First-principles data

[finite-field PBEsol] (-111) facet of monoclinic HfO2 hydroxylated to 2.3 terminal and 2.3 bridging OH sites per nm², those unreacted O-H bonds that were held in place (3 per cell) around the step O-H* + O-Hf(OH)3* → (O)2Hf(OH)2* + H2O (earlier: HfCl4 binds at O-H and loses Cl as HCl, then H2O replaces the grafted group's Cl with OH, releasing HCl (three times)), A_cell = 1.3 nm² (remark: not checked against measurements; each bond is taken as a local mode): integrated molar absorption coefficient summed over their IR stretching bands (before the step, field normal to the surface) = 45 km/mol
[HSE06 hybrid DFT] alpha-quartz SiO2, sulfur–gallium defect pair (S(O)–Ga(Si)), charge 0, spin 1/2, about C1 symmetry, nucleus: S with 1 Si at 2.12 Å and 1 Ga at 2.34 Å, part of the defect and with the most spin: CQ(³³S) = -37.0 MHz, quadrupolar asymmetry parameter ηQ = 0.58, integrated spin magnetization in the atom's Voronoi volume = 0.843 electrons, s-projected spin magnetization within the atom's PAW sphere = 0.017 electrons, p-orbital spin population in the atom's PAW sphere = 0.514 electrons, Nd↑ − Nd↓ in the atom's PAW sphere = 0.001 electrons
[RPBE] Ru substituting for Si at the (101) twin boundary in C54 TiSi2, one solute atom per 0.80 nm², with a the shortest axis and c the longest (remark: not checked against measurements): Rice-Wang strengthening energy per solute atom (positive = strengthening, negative = embrittling), solute left at its as-cleaved site = -0.58 eV
[r2SCAN on HSE06 geometries] alpha-Al2O3 [R-3c], ruthenium interstitial, charge -1, spin 1/2, about C1 symmetry, nucleus: Al with 4 O at 1.78 to 2.00 Å and 1 Ru at 2.28 Å, 2.28 Å from the atom with the most spin (remark: this charge is never the stable one; the isotropic part lacks core polarization): ²⁷Al isotropic hyperfine coupling constant = -17.8 MHz, ²⁷Al anisotropic hyperfine constant b (A∥ = a + 2b) = 1.10 MHz
[r2SCAN meta-GGA] 4H-SiC, scandium–chlorine defect pair (Sc(Si)–Cl(C)), 4H phase, charge state 0, on the C site coordinated by 4 Si at 1.89 Å and the Si site coordinated by 4 C at 1.88 to 1.89 Å: Q_C (Bader, single atom at r = 3.6 Å from the defect centre) = -2.66 e, ⟨q_Bader⟩ over 3 Si atoms at 3.7 Å from the defect centre = 2.71 e, Q_C (Bader, single atom at r = 4.2 Å from the defect centre) = -2.73 e
[r2SCAN with HSE06 band edges] ordered Hf0.5Zr0.5O2 [P21], cobalt interstitial, ordered alloy, chemical potentials referenced to the elemental phases (remark: a lower state may be missing; not checked against measurements): formation energy with the Fermi level at midgap = 2.80 eV, q minimizing the formation energy E_f(q) at EF = Eg/2 above the VBM = 1 e
[r2SCAN meta-GGA] bulk diffusion of Al in Rh (remark: this method missed its lab check): Q (formation + migration) = 3.47 eV
[r2SCAN molecular dynamics] monolayer of WSe2, one impact of a neutral 25 eV Xe atom, incident along the normal, on a line that passes 0.51 Å from Se at the top and 1.48 Å from W 1.7 Å below the top, slab at 0 K, depths below the host's highest atom, negative above it (remark: one trajectory, not a mean): potential energy gained by the system at time 532.7 fs = 13.95 eV
[DFT (PBEsol)] Ni/Mg(0001) (single adatom, B step, triangular microfacet) (remark: the same calculation in r2SCAN+rVV10 missed its lab check on metal adatoms; the adatom is metastable, as it's lower once it enters or rearranges the surface): adatom adsorption energy at the lower step edge, referenced to the isolated atom (negative if bound) = -4.571 eV
[optB88-vdW//rev-vdW-DF2] reaction Ru(tmm)(CO)3* → Ru(CO)3* + tmm* on Ru(10-15) precovered with 8.9 CO per nm², 1.69 nm² cell, tmm: trimethylenemethane (remark: the same calculation in rev-vdW-DF2 missed its lab check on clean surfaces' barriers; the saddle has no imaginary mode on a rigid slab): apparent activation energy relative to the gas-phase reactant = -1.83 eV
[PBE0-D3(BJ) on r2SCAN+rVV10 geometries] amorphous GeSe2 network, reaction Se-Se + H2 → Se-H + H-Se of one molecule with one Se-Se bond, chosen typical bond 2.35 Å, attacked Se 1×Se + 1×Ge, leaving Se 1×Se + 1×Ge at 94° to the bond (remark: not checked against measurements; a learned potential made the glass): insertion energy of the intact molecule from the gas phase to a site beside the bond in the empty glass = -0.16 eV
[r2SCAN+rVV10] clean monoclinic ZrO2(-111) surface, Si atom (in Cl3Si; bonded to 3 Cl, and to Zr of the surface) of the adsorbed product of the step SiCl3* → SiCl2* + Cl* (earlier: Si2Cl6 dissociates at its bond to SiCl3; SiCl3 = trichlorosilyl), areal coverage of 0.75 per square nanometer (remark: the product may have lower forms): smallest bonded Si–Cl distance = 2.06 Å, maximum bond distance r_max(Si–Cl) = 2.26 Å, distance from adsorbate Si to the bonded surface Zr atom = 2.88 Å, vertical position with respect to the top non-H surface atom prior to adsorption = 1.6 Å
[r2SCAN + T-matrix and Boltzmann transport] rhombohedral ZnInGaO4 [R3m], cobalt-for-zinc substitution, ordered structure, charge state +1, 4 unpaired electrons, phonon-carrier scattering neglected, defect concentration 1×10²⁰ cm⁻³, directionally averaged (remark: this method missed its lab check on dopants that give free carriers; the defect's scattering is probably a little low; leaves out scattering by the defect's spin or reorientation; the change in the bonds probably reaches beyond the atoms calculated; the real, disordered material conducts heat much less well; probably a little high, from the phonon mesh): κL reduction at 300 K = 6.8 %, additional thermal resistivity at 300 K = 3.0 m K/kW
[binary-encounter-Bethe (BEB) theory on G0W0 levels//ωB97X-D3(BJ)] gaseous MnI(CO), name: carbonyliodomanganese (remark: not checked against measurements): electron-impact total ionization cross section (TICS) at 8 eV = 0.0437 Å², electron-impact total ionization cross section (TICS) at 10 eV = 0.423 Å², electron-impact total ionization cross section (TICS) at 12 eV = 1.60 Å², electron-impact total ionization cross section (TICS) at 15 eV = 3.41 Å², electron-impact total ionization cross section (TICS) at 20 eV = 5.96 Å², electron-impact total ionization cross section (TICS) at 30 eV = 9.43 Å²
[PBEsol on HSE06 geometries] cubic Y2O3 [Ia-3], hafnium–fluorine defect pair (Hf(Y)–F(O)), net charge -1, electron spin 1/2, host Y site with 6 bonds to O averaging 2.28 Å, symmetry close to C1: net unpaired spin on all fluorine atoms combined = 0.01 electrons, net unpaired spin on all hafnium atoms combined = 0.01 electrons, net unpaired spin on all oxygen atoms combined = 0.37 electrons, net unpaired spin on all yttrium atoms combined = 0.62 electrons
[r2SCAN+rVV10 on rev-vdW-DF2 geometries] clean AlN(10-10) surface, ordered monolayer of the carboxylic acid C19H38O2 (R-COOH → RCOO* + H*, R = octadecyl, H* on a surface anion), 3.24 × 10¹⁴ molecules/cm², 1 per cell (remark: this kind of calculation missed its lab check; such changes were mostly too negative): coating-induced work function change Δφ from the vacuum level shift under flat-band conditions = -1.50 eV
[ωB97X-D3(BJ)] the gas-phase protolysis Mo(N(CH3)2)4 + HI → Mo(N(CH3)2)3I + HN(CH3)2: entropy of reaction at 298 K and 1 bar = 41.2 J/(mol K), ΔZPE of reaction = 17.4 kJ mol⁻¹
[PBEsol on r2SCAN geometries] cubic ZrC [Fm-3m], sodium diffusion by exchange with a vacancy, replacing zirconium, with a zirconium-site vacancy as its partner (remark: not checked against measurements): Eb(solute–vacancy), with Eb > 0 for attraction = 3.56 eV
[ωB97M-V//ωB97X-D3(BJ)] gaseous ZrF4(PH3), name: tetrafluoro(phosphine)zirconium: Zr 4d character of the excess-electron orbital in the fragmented anion = 59 %, Zr 5s character of the excess-electron orbital in the fragmented anion = 32 %, F 2p character of the excess-electron orbital in the fragmented anion = 6 %, spatial extent (rms radius) of the excess-electron orbital in the fragmented anion = 1.8 Å
[HSE06 hybrid DFT] cubic GaAs, selenium–beryllium defect pair (Se(As)–Be(Ga)), energetically preferred configuration in each charge state: ΔE^f (q = 0, hydrostatic, ΔV/V0 = -1.5%) = -75 meV, ΔE^f (q = 0, hydrostatic, ΔV/V0 = +1.5%) = 71 meV, formation energy shift for q = 0 under -2% in-plane biaxial strain on (001), energetically preferred orientation = -121 meV, formation energy shift for q = 0 under +2% in-plane biaxial strain on (001), energetically preferred orientation = 103 meV, E_form(ε = -1%) − E_form(ε = 0), uniaxial σ ∥ [110], q = 0, lowest-energy orientation = -29 meV, E_form(ε = +1%) − E_form(ε = 0), uniaxial σ ∥ [110], q = 0, lowest-energy orientation = 26 meV
[transition-state theory on r2SCAN+rVV10] (100)-oriented Si0.5Ge0.5 with every surface dimer passivated as Si–OH and Ge–H, on alternate sides of the dimer row, etch step (*Ge)2(*GeH)Si(OH) + H2O(g) → (*Ge)(*GeH)Si(OH)2 + *GeH (H2O breaking the Si-Ge back bond), 1.22 nm² slab cell, reaction at the Si with starting bonds of 1.66 Å to O and 2.38, 2.39 and 2.46 Å to Ge, of which the 2.39 Å one is cleaved (remark: this method missed its lab check on barriers; one random arrangement of the alloy): log10 of the rate of passage through the TS in s⁻¹ per free site from the gas-phase reactant at 1 Torr and 25 °C = -12.8, log10 of the rate of passage through the TS in s⁻¹ per free site from the gas-phase reactant at 1 Torr and 250 °C = -6.7, log10 of the rate of passage through the TS in s⁻¹ per free site from the gas-phase reactant at 1 Torr and 600 °C = -3.4, log base 10 of the per-second reaction rate constant of the adsorbed species at 25 °C = -12.7, log base 10 of the per-second reaction rate constant of the adsorbed species at 250 °C = -2.3, log base 10 of the per-second reaction rate constant of the adsorbed species at 600 °C = 3.2
[HSE06 on r2SCAN geometries] amorphous In-Ga-Zn oxide (In:Ga:Zn = 3:2:1), O atom (bonded to 1 In and 3 Ga at 1.91 to 2.13 Å), defect-free, quenched sample 7 (remark: such values missed their lab check; a learned potential made the glass): oxygen-17 quadrupolar coupling C_Q = 1.61 MHz
[r2SCAN meta-GGA] amorphous mixed oxide of indium, gallium and zinc in the atomic proportions 3:1:2, O atom (neighbours Zn at 1.98 Å (which has 4 O), Zn at 2.04 Å (4 O), In at 2.18 Å (5 O), In at 2.26 Å (5 O); 2.41 Å from the defect) at an O vacancy (charge +2; the missing O was bonded to 2 In and 1 Zn; nearest metals Zn at 2.2 Å, In at 2.6 Å, In at 2.6 Å, Zn at 2.9 Å and In at 3.1 Å) (remark: not checked against measurements; a learned potential made the glass; without the cell's charged background, about 0.2 eV higher per unit of positive charge; with the core hole its sign may differ): O 1s BE shift (initial state only) vs. mean O BE of the defect-free film = 0.93 eV, O 1s BE shift (initial state only, same atom, defective minus pristine) = 0.54 eV
[PBEsol at r2SCAN's lattice] bixbyite In2O3 [Ia-3], W on In's site next to interstitial O, charge +1, C1 symmetry, local vibrational mode: the 2nd highest of 5 (remark: its lab check passed, but had no case like this): mode frequency (harmonic) = 715 cm^-1